Computed values

## thermal ALD recipe for PtSi (pulse order: PtCl2(CO)2, SiCl4, H2) on PtSi(011) with Si surface termination (b < a < c cell), doses: 10 Pa for 2 s then 100 Pa for 10 s then 100 Pa for 10 s, with 5 s purges
a mean-field microkinetic model on optB88-vdW//rev-vdW-DF2 (worse than guessing on published processes) results
remark: this model missed its lab check; growth from the precursor alone may be false; the model has no sink for the precursor's carbon, so any that stays limits growth; some by-products' volatility is assumed; saturation is unsure, as dense layers rebuild the surface; no growth of PtSi, with solid C favoured; that may be false, as this functional puts deposition too far uphill; not yet steady
net Pt GPC at 100 °C: 0.00 atoms/nm²
net Si GPC at 100 °C: 0.00 atoms/nm²